| compound | case | method | remark | result |
|---|---|---|---|---|
| an isolated pair of neutral P and Te atoms | lowest electronic state found, head-on collision, by centre-of-mass energy | scalar-relativistic r2SCAN | not checked against measurements | distance of closest approach (at 1 eV) 1.798 Å; distance of closest approach (at 3 eV) 1.730 Å; distance of closest approach (at 10 eV) 1.584 Å; distance of closest approach (at 30 eV) 1.373 Å; distance of closest approach (at 100 eV) 1.075 Å; distance of closest approach (at 300 eV) 0.812 Å |
| pair of neutral Kr and Ta atoms in vacuum | lowest electronic state found, head-on collision, by centre-of-mass energy | scalar-relativistic r2SCAN | not checked against measurements | distance of closest approach (at 300 eV) 0.928 Å; distance of closest approach (at 1000 eV) 0.683 Å; distance of closest approach (at 3000 eV) 0.505 Å |
| pair of neutral Sn and Cs atoms in vacuum | lowest electronic state found, head-on collision, by centre-of-mass energy | scalar-relativistic Hartree-Fock | not checked against measurements | distance of closest approach (at 1000 eV) 0.748 Å; distance of closest approach (at 3000 eV) 0.535 Å |
| pair of neutral Mg and Mo atoms in vacuum | lowest electronic state found, head-on collision, by centre-of-mass energy | scalar-relativistic ωB97M-V | not checked against measurements | distance of closest approach (at 1000 eV) 0.501 Å; distance of closest approach (at 3000 eV) 0.3298 Å |
| pair of neutral Rb and Mo atoms in vacuum | lowest electronic state found, head-on collision, by centre-of-mass energy | scalar-relativistic LDA | not checked against measurements | distance of closest approach (at 1000 eV) 0.645 Å; distance of closest approach (at 3000 eV) 0.4626 Å |
| pair of neutral Pt and Bi atoms in vacuum | lowest electronic state found, head-on collision, by centre-of-mass energy | scalar-relativistic PBE0 | not checked against measurements; lacks spin-orbit coupling, which matters here | distance of closest approach (at 1 eV) 1.984 Å; distance of closest approach (at 3 eV) 1.914 Å; distance of closest approach (at 10 eV) 1.769 Å; distance of closest approach (at 30 eV) 1.575 Å; distance of closest approach (at 100 eV) 1.315 Å |
| pair of neutral Sc and Pd atoms in vacuum | lowest electronic state found, head-on collision, by centre-of-mass energy | scalar-relativistic Hartree-Fock | not checked against measurements | distance of closest approach (at 1 eV) 1.940 Å; distance of closest approach (at 3 eV) 1.775 Å; distance of closest approach (at 10 eV) 1.526 Å; distance of closest approach (at 30 eV) 1.293 Å; distance of closest approach (at 100 eV) 1.031 Å; distance of closest approach (at 300 eV) 0.808 Å |
| pair of neutral B and Pb atoms in vacuum | lowest electronic state found, head-on collision, by centre-of-mass energy | scalar-relativistic LDA | not checked against measurements; lacks spin-orbit coupling, which matters here | distance of closest approach (at 1 eV) 1.596 Å; distance of closest approach (at 3 eV) 1.516 Å; distance of closest approach (at 10 eV) 1.349 Å; distance of closest approach (at 30 eV) 1.131 Å; distance of closest approach (at 100 eV) 0.869 Å |
| pair of neutral Si and Ba atoms in vacuum | lowest electronic state found, head-on collision, by centre-of-mass energy | scalar-relativistic ωB97M-V | not checked against measurements | distance of closest approach (at 1000 eV) 0.565 Å; distance of closest approach (at 3000 eV) 0.3795 Å |
| an isolated pair of neutral Te and Pb atoms | lowest electronic state found, head-on collision, by centre-of-mass energy | scalar-relativistic CCSD(T) | not checked against measurements; lacks spin-orbit coupling, which matters here | distance of closest approach (at 1 eV) 2.040 Å; distance of closest approach (at 3 eV) 1.967 Å; distance of closest approach (at 10 eV) 1.807 Å; distance of closest approach (at 30 eV) 1.585 Å; distance of closest approach (at 100 eV) 1.302 Å |
| an isolated pair of neutral Mn and Nb atoms | lowest electronic state found, head-on collision, by centre-of-mass energy | scalar-relativistic r2SCAN | not checked against measurements | distance of closest approach (at 1000 eV) 0.590 Å; distance of closest approach (at 3000 eV) 0.4089 Å |
| pair of neutral I and Xe atoms in vacuum | lowest electronic state found, head-on collision, by centre-of-mass energy | scalar-relativistic MP2 | not checked against measurements | distance of closest approach (at 1 eV) 2.689 Å; distance of closest approach (at 3 eV) 2.397 Å; distance of closest approach (at 10 eV) 2.048 Å; distance of closest approach (at 30 eV) 1.706 Å; distance of closest approach (at 100 eV) 1.342 Å; distance of closest approach (at 300 eV) 1.037 Å |
| an isolated pair of neutral As and Y atoms | lowest electronic state found, head-on collision, by centre-of-mass energy | scalar-relativistic MP2 | not checked against measurements | distance of closest approach (at 1 eV) 1.911 Å; distance of closest approach (at 3 eV) 1.834 Å; distance of closest approach (at 10 eV) 1.648 Å; distance of closest approach (at 100 eV) 1.114 Å; distance of closest approach (at 300 eV) 0.851 Å; distance of closest approach (at 1000 eV) 0.618 Å |
| pair of neutral F and Fe atoms in vacuum | lowest electronic state found, head-on collision, by centre-of-mass energy | scalar-relativistic ωB97M-V | not checked against measurements | distance of closest approach (at 1 eV) 1.309 Å; distance of closest approach (at 3 eV) 1.262 Å; distance of closest approach (at 10 eV) 1.153 Å; distance of closest approach (at 30 eV) 0.992 Å; distance of closest approach (at 100 eV) 0.757 Å; distance of closest approach (at 300 eV) 0.564 Å |
| pair of neutral N and S atoms in vacuum | lowest electronic state found, head-on collision, by centre-of-mass energy | scalar-relativistic ωB97M-V | not checked against measurements | distance of closest approach (at 1000 eV) 0.3174 Å; distance of closest approach (at 3000 eV) 0.1874 Å |
| pair of neutral S and Kr atoms in vacuum | lowest electronic state found, head-on collision, by centre-of-mass energy | scalar-relativistic Hartree-Fock | not checked against measurements | distance of closest approach (at 1 eV) 2.583 Å; distance of closest approach (at 3 eV) 2.071 Å; distance of closest approach (at 10 eV) 1.621 Å; distance of closest approach (at 30 eV) 1.342 Å; distance of closest approach (at 100 eV) 1.048 Å; distance of closest approach (at 300 eV) 0.767 Å |
| pair of neutral Ru and I atoms in vacuum | lowest electronic state found, head-on collision, by centre-of-mass energy | scalar-relativistic PBE0 | not checked against measurements | distance of closest approach (at 1 eV) 1.960 Å; distance of closest approach (at 3 eV) 1.880 Å; distance of closest approach (at 10 eV) 1.715 Å; distance of closest approach (at 30 eV) 1.502 Å; distance of closest approach (at 100 eV) 1.230 Å; distance of closest approach (at 300 eV) 0.973 Å |
| an isolated pair of neutral He and Y atoms | lowest electronic state found, head-on collision, by centre-of-mass energy | scalar-relativistic PBE0 | not checked against measurements | distance of closest approach (at 1 eV) 1.807 Å; distance of closest approach (at 3 eV) 1.515 Å; distance of closest approach (at 10 eV) 1.216 Å; distance of closest approach (at 30 eV) 0.931 Å; distance of closest approach (at 100 eV) 0.645 Å; distance of closest approach (at 300 eV) 0.4388 Å |
| pair of neutral Lu and W atoms in vacuum | lowest electronic state found, head-on collision, by centre-of-mass energy | scalar-relativistic Hartree-Fock | not checked against measurements; lacks spin-orbit coupling, which matters here | distance of closest approach (at 3 eV) 2.091 Å; distance of closest approach (at 10 eV) 1.745 Å; distance of closest approach (at 30 eV) 1.479 Å; distance of closest approach (at 100 eV) 1.202 Å |
| pair of neutral Ag and Hf atoms in vacuum | lowest electronic state found, head-on collision, by centre-of-mass energy | scalar-relativistic Hartree-Fock | not checked against measurements; lacks spin-orbit coupling, which matters here | distance of closest approach (at 1 eV) 2.316 Å; distance of closest approach (at 3 eV) 2.087 Å; distance of closest approach (at 10 eV) 1.767 Å; distance of closest approach (at 30 eV) 1.480 Å; distance of closest approach (at 100 eV) 1.193 Å |
| an isolated pair of neutral F and Ni atoms | lowest electronic state found, head-on collision, by centre-of-mass energy | scalar-relativistic CCSD(T) | not checked against measurements | distance of closest approach (at 1 eV) 1.299 Å; distance of closest approach (at 3 eV) 1.253 Å; distance of closest approach (at 10 eV) 1.147 Å; distance of closest approach (at 30 eV) 0.992 Å; distance of closest approach (at 100 eV) 0.772 Å; distance of closest approach (at 300 eV) 0.572 Å |
| pair of neutral B and O atoms in vacuum | lowest electronic state found, head-on collision, by centre-of-mass energy | scalar-relativistic CCSD(T) | not checked against measurements | distance of closest approach (at 1000 eV) 0.1995 Å; distance of closest approach (at 3000 eV) 0.1054 Å |
| an isolated pair of neutral K and Ag atoms | lowest electronic state found, head-on collision, by centre-of-mass energy | scalar-relativistic PBE0 | not checked against measurements | distance of closest approach (at 1 eV) 2.059 Å; distance of closest approach (at 3 eV) 1.882 Å; distance of closest approach (at 10 eV) 1.612 Å; distance of closest approach (at 30 eV) 1.345 Å; distance of closest approach (at 100 eV) 1.052 Å; distance of closest approach (at 300 eV) 0.813 Å |
| pair of neutral S and Au atoms in vacuum | lowest electronic state found, head-on collision, by centre-of-mass energy | scalar-relativistic LDA | not checked against measurements | distance of closest approach (at 1000 eV) 0.597 Å; distance of closest approach (at 3000 eV) 0.4199 Å |